{"formula": "low-density amorphous InGaZnO₄ (5.24 g/cm³)", "case": "In atom (neighbours O at 2.07, 2.11, 2.12, 2.15 and 2.17 Å; nearest metal In at 3.24 Å; 4.57 Å from the defect) at an O vacancy holding one H (charge 0; as H on metal; the missing O was bonded to 2 In, 1 Ga and 1 Zn; nearest metals Zn at 1.7 Å, Ga at 1.9 Å, In at 2.3 Å, In at 2.6 Å and In at 3.9 Å)", "xc": "LAK on r2SCAN geometries", "remark": "a learned potential made the glass; this form is never the stable one in HSE06", "s-channel spin population in the atom's projector augmented-wave sphere [electrons]": 0.003, "p contribution to the atom's net spin in its projector augmented-wave (PAW) sphere [electrons]": 0.002, "d-orbital spin population in the atom's PAW sphere [electrons]": 0.001}